Calculated properties

r2SCAN gives BaLa₂O₄ (No. 227) a D_calc of 5.51 g/cm^3, a decomposition energy (negative if stable) of 22 meV atom⁻¹ and an atomisation energy per atom of 6.45 eV atom⁻¹.

r2SCAN+U gives TlFeF₄ (No. 11) a D_calc of 5.79 g/cm^3 and a decomposition energy (negative if stable) of 6 meV atom⁻¹.

r2SCAN gives SrPbTiSnS₆ (No. 11) a D_calc of 4.83 g/cm^3, a decomposition energy (negative if stable) of 18 meV atom⁻¹ and an atomisation energy per atom of 4.25 eV atom⁻¹.

r2SCAN gives Na₂CrO₂ (No. 164) a D_calc of 3.22 g/cm^3, a decomposition energy (negative if stable) of 82 meV atom⁻¹, an atomisation energy per atom of 4.01 eV atom⁻¹ and a N(EF) of 0.07 per eV per atom.

r2SCAN+rVV10 predicts that LiAgGaAlO₄ (No. 7) has a D_calc of 4.84 g/cm^3, a decomposition energy (negative if stable) of 97 meV atom⁻¹ and an atomisation energy per atom of 5.01 eV atom⁻¹.

When LaTe (cubic, Fm-3m) is measured, the density is 6.68 g/cm³ (theoretical density). PBEsol gives LaTe (No. 187) a D_calc of 6.73 g/cm^3 and a N(EF) of 0.77 per eV per atom.

r2SCAN predicts that Sb₃Te (No. 166) has a D_calc of 6.75 g/cm^3, a decomposition energy (negative if stable) of 88 meV atom⁻¹, an atomisation energy per atom of 2.44 eV atom⁻¹ and a N(EF) of 0.545 per eV per atom.

r2SCAN predicts that Ba₉La₂Ti₁₂O₃₆ (No. 156) has a D_calc of 5.83 g/cm^3, a decomposition energy (negative if stable) of 23 meV atom⁻¹ and an atomisation energy per atom of 6.56 eV atom⁻¹.